## SrCaMgAg [F-43m]
r2SCAN results
ω_p: 5.08 eV
root mean square (RMS) electron velocity on the Fermi surface: 5.98 ×10⁵ m/s
product of electrical resistivity ρ and carrier mean free path λ: 12.9 ×10⁻¹⁶ Ω m²

## hexagonal NbVIr6 [P-6m2, #187]
r2SCAN results
incompressibility: 342 GPa